Computed values

monoclinic YThSi2 (C2/c)
functional: r2SCAN
magnetization M: 0.00 Bohr magnetons per atom

triclinic Ca4Ge3Si(BO3)8 (P-1)
functional: r2SCAN
magnetization M: 0.00 Bohr magnetons per atom

monoclinic BeAu2O3(OH)F (P21/m)
functional: r²SCAN+rVV10
magnetization M: 0.00 Bohr magnetons per atom

Ca5LaCu16Al7 (P4/mmm)
functional: r2SCAN
remark: the magnetic order is undecided
magnetization M: 0.01 Bohr magnetons per atom

tetragonal Fe12GeSi8Te3 (P4mm)
functional: r2SCAN
magnetization M: 0.00 Bohr magnetons per atom

cubic Sr3LaAsSe3 (I-43m)
functional: r²SCAN+rVV10
magnetization M: 0.00 Bohr magnetons per atom

cubic PtAg7 (Fm-3m)
functional: r2SCAN
magnetization M: 0.00 Bohr magnetons per atom

CdIn2SnN4 (Pc)
functional: r²SCAN+rVV10
magnetization M: 0.00 Bohr magnetons per atom

trigonal Ni6Ag3Cd2In13 (P-3m1)
functional: r2SCAN
magnetization M: 0.00 Bohr magnetons per atom

In2W3Mo3S6 (P-6)
functional: r²SCAN+rVV10
magnetization M: 0.00 Bohr magnetons per atom

monoclinic Rb2Ir3O8 (C2/m)
functional: r2SCAN
magnetization M: 0.00 Bohr magnetons per atom

tetragonal W3Si (P4/nmm)
functional: r2SCAN
magnetization M: 0.00 Bohr magnetons per atom

Li2BiNbO6 (R3)
functional: r²SCANh
magnetization M: 0.00 Bohr magnetons per atom

B2 HfRu
functional: r2SCAN
magnetization M: 0.00 Bohr magnetons per atom

NiPbBi2 (Pnma)
functional: r2SCAN
magnetization M: 0.00 Bohr magnetons per atom

Ta3W4N9 (P-31m)
functional: r2SCAN
magnetization M: 0.00 Bohr magnetons per atom

cubic Na4Pt6Ga7 (Im-3m)
functional: r2SCAN
magnetization M: 0.00 Bohr magnetons per atom

monoclinic PdIn16Ge7S32 (C2/m)
functional: r²SCANh
magnetization M: 0.00 Bohr magnetons per atom

IrCu2Zn (Cmcm)
functional: r2SCAN
magnetization M: 0.00 Bohr magnetons per atom

orthorhombic Na2HfGeO5 (P212121)
functional: r²SCAN+rVV10
magnetization M: 0.00 Bohr magnetons per atom

tetragonal NaLiY2C2 (I4/mmm)
functional: r2SCAN
magnetization M: 0.00 Bohr magnetons per atom

tetragonal SrThSbS (P4/nmm)
functional: r²SCAN+rVV10
magnetization M: 0.00 Bohr magnetons per atom

rhombohedral CaGeF6 (R-3)
functional: r2SCAN
magnetization M: 0.00 Bohr magnetons per atom

monoclinic magnesium metaniobate (C2)
functional: PBEsol
magnetization M: 0.00 Bohr magnetons per atom